Computed values

DFT-r2SCAN gives La3TaN4 (Pmn21) a normalized first moment of the occupied N 2p projected density of states about the VBM of -3.93 eV.

DFT-r2SCAN gives tetragonal Ba₅Ge₂Sb (I4/mcm, no. 140) a normalized first moment of the occupied Sb 5s projected density of states about the VBM of -8.77 eV and a normalized first moment of the occupied Sb 5p projected density of states about the VBM of -2.02 eV.

r2SCAN+rVV10 gives CsK2O (P-1) a normalized first moment of the occupied Cs 5p projected density of states about the VBM of -9.96 eV, a normalized first moment of the occupied K 3p projected density of states about the VBM of -15.01 eV and a normalized first moment of the occupied O 2p projected density of states about the VBM of -1.66 eV.

DFT-r2SCAN gives monoclinic K₂Li₂US₄ (C2/m, no. 12) a normalized first moment of the occupied S 3p projected density of states about the VBM of -2.69 eV.